Simulation summary

gaseous AsPh3 | PBE0-D3(BJ) | permanent electric dipole moment: 1.23 D | ε_HOMO: -6.45 eV | computed HOMO–LUMO gap: 5.80 eV | ZPVE: 717.8 kJ mol⁻¹ | absolute entropy at 298 K (standard state): 531 J/(mol K) | harmonic IR peak position of the most intense band: 720 cm-1